{"compound": "CaMgPd2", "space_group": "P4/mmm", "method": "DFT (r2SCAN)", "L*": 85, "CIELAB a* (+ red, − green)": -4, "CIE b*": 9, "chroma in the CIE L*a*b* colour space": 10}
{"compound": "Cu₂HgSiSe₃S", "space_group": "No. 8", "method": "DFT (r2SCAN)", "mean Bader effective charge Q_B of Cu [e]": 0.46, "mean Bader effective charge Q_B of Hg [e]": 0.47, "mean Bader effective charge Q_B of Si [e]": 2.22, "mean Bader effective charge Q_B of Se [e]": -0.84, "mean Bader effective charge Q_B of S [e]": -1.08}
{"compound": "Y₂MgAg₄Al₃", "space_group": "No. 115", "method": "DFT (r2SCAN)", "mean Bader effective charge Q_B of Y [e]": 1.71, "mean Bader effective charge Q_B of Mg [e]": 1.49, "mean Bader effective charge Q_B of Ag [e]": -1.86, "mean Bader effective charge Q_B of Al [e]": 0.84}
{"compound": "Pd₇InP₂Te₂", "space_group": "No. 139", "method": "DFT (r2SCAN)", "bare Drude plasma energy [eV]": 4.82, "lowest of the three principal unscreened plasma energies [eV]": 1.76, "energy of the lowest plasmon mode [eV]": 15.39, "negative of the ratio of the real to the imaginary part of the permittivity at 633 nm": 0.58, "opaque-surface solar absorptance α_sol [%]": 32, "luminous transmittance of a 10 nm thick film [%]": 21}
{"compound": "Zr₄Ni", "space_group": "No. 2", "method": "DFT (r2SCAN)", "Re(ε) at 633 nm": -4.5, "imaginary dielectric function ε_2(633 nm)": 25}
{"compound": "C₁₂H₁₆Br₂MnN₈", "space_group": "No. 15", "method": "r2SCAN+rVV10 shifted to the HSE06 gap", "photon energy at which the direct absorption coefficient reaches 1 μm⁻¹ [eV]": 6.05, "calculated absorption threshold measured from the band-gap energy [eV]": 1.55, "photon energy at which the direct absorption coefficient reaches 10 μm⁻¹ [eV]": 6.42, "direct absorption coefficient at 589 nm [per μm]": 0.00, "theoretical maximum power conversion efficiency of a 0.5 μm thick solar cell from direct absorption [%]": 0.0}
{"compound": "ThCoSb", "space_group": "F-43m", "method": "DFT (r2SCAN)", "first-neighbor distance r(Co–Sb) [Å]": 2.81, "first-neighbor distance r(Th–Co) [Å]": 2.81}
{"compound": "SnAs4S7", "space_group": "P21/m", "method": "r2SCAN+rVV10", "heat of formation [eV atom⁻¹]": -0.18}
{"compound": "Sr₂Ag₂In", "space_group": "No. 12", "method": "DFT (r2SCAN)", "D(E_F) [per eV per atom]": 0.65}
{"compound": "KHCO2", "space_group": "Cmcm", "method": "DFT (r2SCAN)", "effective hole mass parallel to b [mₑ]": 1.8, "m*_h,a [mₑ]": 5.9, "hole effective mass along c [mₑ]": 8.0}
{"compound": "Sc₄CoIr₂Zn", "space_group": "No. 166", "method": "DFT (r2SCAN)", "first-neighbor distance r(Sc–Co) [Å]": 2.73, "first-neighbor distance r(Sc–Ir) [Å]": 2.76, "first-neighbor distance r(Sc–Zn) [Å]": 2.81}
{"compound": "MgAuGa", "space_group": "No. 189", "method": "DFT (r2SCAN)", "ε″ (interband, 3 eV)": 16, "ε″ (interband, 5 eV)": 3.7}
{"compound": "Zr₄Ni₃Rh", "space_group": "No. 25", "method": "DFT (r2SCAN)", "heat of formation [eV atom⁻¹]": -0.55}
{"compound": "Tm8CoIn3", "space_group": "P63mc", "method": "DFT (r2SCAN)", "absolute value of eQV_zz/h at the indium nucleus [MHz]": 92.8, "max. NQR freq. (In) [MHz]": 14.6}
{"compound": "Bi₄V₂O₁₁", "space_group": "No. 14", "method": "DFT (r2SCAN)", "Bi 6s electron count per atom (filled states)": 1.8, "mean energy of the filled bismuth 6s states measured from the valence band edge [eV]": -7.84, "Bi 6p electron count per atom (filled states)": 1.3, "mean energy of the filled bismuth 6p states measured from the valence band edge [eV]": -3.34, "V 3d electron count per atom (filled states)": 2.9, "mean energy of the filled vanadium 3d states measured from the valence band edge [eV]": -3.52}
{"compound": "Ag₃Sc₃HfS₈", "space_group": "No. 12", "method": "DFT (r2SCAN)", "C46 [GPa]": 0.4}
{"compound": "Zr₃TiF₁₅", "space_group": "No. 15", "method": "r2SCAN+U", "mean Bader atomic volume of zirconium [Å³]": 9.2, "mean Bader atomic volume of titanium [Å³]": 8.2, "mean Bader atomic volume of fluorine [Å³]": 12.9}
{"compound": "Sc₃Sn", "space_group": "No. 59", "method": "DFT (r2SCAN)", "N(E_F) including spin-orbit coupling [per eV per atom]": 0.43}
{"compound": "CsBiNb₂O₇", "space_group": "No. 26", "method": "DFT (r2SCAN)", "heat of formation [eV atom⁻¹]": -2.50}
{"compound": "Li₃PaZr₂Se₆", "space_group": "No. 12", "method": "DFT (r2SCAN)", "electric field gradient V_zz at Zr [×10²¹ V/m²]": -1.75, "η_Q(Zr)": 0.33, "absolute value of eQV_zz/h at the zirconium nucleus [MHz]": 7.46, "max. NQR freq. (Zr) [MHz]": 2.19}
{"compound": "ScCo4Zn8", "space_group": "I4/mmm", "method": "DFT (r2SCAN)", "net spin moment [Bohr magnetons per atom]": 0.44}
{"compound": "RhZnSn₄", "space_group": "No. 140", "method": "DFT (r2SCAN)", "ε″ (interband, 0.5 eV)": 84, "ε″ (interband, 0.75 eV)": 55, "ε″ (interband, 1 eV)": 42, "ε″ (interband, 1.25 eV)": 39, "ε″ (interband, 1.5 eV)": 37, "ε″ (interband, 2 eV)": 31}
{"compound": "HfNb₂Ga₂", "space_group": "No. 127", "method": "DFT (r2SCAN)", "ε″ (interband, 3 eV)": 15, "ε″ (interband, 5 eV)": 9.6}
{"compound": "Sr₃CuFe₂O₉", "space_group": "No. 164", "method": "r2SCAN+U", "(ρλ)_max (worst transport axis) [×10⁻¹⁶ Ω m²]": 19.7, "degree of transport spin polarisation [%]": 66}
{"compound": "GdVO₃", "space_group": "No. 62", "method": "r2SCAN+U", "Gd 5d electron count per atom (filled states)": 1.2, "mean energy of the filled gadolinium 5d states measured from the valence band edge [eV]": -4.91, "Gd 4f electron count per atom (filled states)": 7.1, "mean energy of the filled gadolinium 4f states measured from the valence band edge [eV]": -4.40, "V 3d electron count per atom (filled states)": 3.1, "mean energy of the filled vanadium 3d states measured from the valence band edge [eV]": -2.69}
{"compound": "Y₂SiSe", "space_group": "No. 166", "method": "hybrid DFT (HSE06)", "calculated energy gap [eV]": 0.00}
{"compound": "Sr₂Mn₃(HPO₄)₂(PO₄)₂", "space_group": "No. 14", "method": "r2SCAN+U", "net spin moment [Bohr magnetons per atom]": 0.00}
{"compound": "Ca₂Mg₂Zn₁₅", "space_group": "No. 166", "method": "DFT (r2SCAN)", "electric field gradient V_zz at Ca [×10²¹ V/m²]": 0.33, "η_Q(Ca)": 0.00, "absolute value of eQV_zz/h at the calcium nucleus [MHz]": 0.324, "max. NQR freq. (Ca) [MHz]": 0.069, "electric field gradient V_zz at Mg [×10²¹ V/m²]": 0.65, "η_Q(Mg)": 0.00}
{"compound": "MgIn₂", "space_group": "No. 12", "method": "DFT (r2SCAN)", "first-neighbor distance r(Mg–In) [Å]": 3.08}
{"compound": "As₂OS₂", "space_group": "No. 2", "method": "r2SCAN+rVV10", "mean Bader atomic volume of arsenic [Å³]": 17.8, "mean Bader atomic volume of oxygen [Å³]": 12.9, "mean Bader atomic volume of sulfur [Å³]": 25.9}
{"compound": "Cr(OH)3", "space_group": "R-3", "method": "r2SCAN+U", "m_e* [mₑ]": 2.10}
{"compound": "C₄H₁₈B₁₂", "space_group": "No. 15", "method": "r2SCAN+rVV10", "DOS effective mass m_d* of the conduction band [mₑ]": 8.3, "effective density of states at the conduction band edge at 300 K [per cm³]": 6e+20, "E_CB2 − E_CB1 [eV]": 0.00, "hole effective mass m_h* [mₑ]": 6.5, "m_dh* [mₑ]": 7.7, "valence-band effective DOS at 300 K [per cm³]": 5.4e+20}